First-principles data

1T-CrTe2 [P-3m1], sheet, 1 layer by DFT (LDA) → work function 5.35 eV
CoLaSi, film, in (100) orientation,, thickness: approx. 8 Å, indexing: ordered cell, substitution: Sn for outermost Si by DFT (LDA) → work function 3.49 eV